First-principles data

With r2SCAN+D3(BJ), we obtain for Bi2S2BrI [Pmm2] (remark: without LO-TO splitting) a maximum zone-center phonon frequency (no LO-TO splitting) of 220 1/cm. With r2SCAN+D3(BJ), we obtain for rhombohedral CaZnAsCl [R-3m] (remark: without LO-TO splitting) a maximum zone-center phonon frequency (no LO-TO splitting) of 280 1/cm. With PET-OMat-S (machine-learned potential), we obtain for HfZr2Au [P4/mmm] (remark: without LO-TO splitting) a maximum zone-center phonon frequency (no LO-TO splitting) of 173 1/cm. With Stillinger-Weber (force field), we obtain for CdZn3S3Te [Cm] (-1.5% uniaxial strain along [100]) (remark: without LO-TO splitting) a maximum zone-center phonon frequency (no LO-TO splitting) of 438 1/cm. Calculations on K3Ta2BiO9 [P-3m1] (+2.25% biaxial strain in the (0001) plane, other dimensions held) with HSE06 (remark: without LO-TO splitting) yield a maximum zone-center phonon frequency (no LO-TO splitting) of 834 1/cm. Calculations on orthorhombic BFCl2 [Cmcm] (pressure: 1.5 GPa) with PET-OMat-S+D3(BJ) (machine-learned potential) (remark: without LO-TO splitting) yield a maximum zone-center phonon frequency (no LO-TO splitting) of 1223 1/cm. With PBEsol, we obtain for Nb2VMn3 [P4/mmm] (+3% biaxial strain in the (110) plane, other dimensions held) (remark: without LO-TO splitting) a maximum zone-center phonon frequency (no LO-TO splitting) of 308 1/cm. With HSE06, we obtain for orthorhombic copper germanium sulphide (Cu2GeS3) [Imm2] (remark: without LO-TO splitting) a maximum zone-center phonon frequency (no LO-TO splitting) of 423 1/cm. With PBEsol, we obtain for monoclinic Rb2CaThO4 [P2/m] (+1.2% isotropic strain within the (010) plane) (remark: without LO-TO splitting) a maximum zone-center phonon frequency (no LO-TO splitting) of 513 1/cm. With r²SCAN, we obtain for tetragonal magnesium germanium nitride (MgGeN2) [I-42d] (pressure: 9 GPa) (remark: without LO-TO splitting) a maximum zone-center phonon frequency (no LO-TO splitting) of 797 1/cm. With r²SCAN, we obtain for ZrTa2C [Cmmm] (+2% biaxial strain in the (001) plane, other dimensions held) (remark: without LO-TO splitting) a maximum zone-center phonon frequency (no LO-TO splitting) of 722 1/cm. With WC, we obtain for Ba2CdBi2 [Cmc21] (remark: without LO-TO splitting) a maximum zone-center phonon frequency (no LO-TO splitting) of 128 1/cm.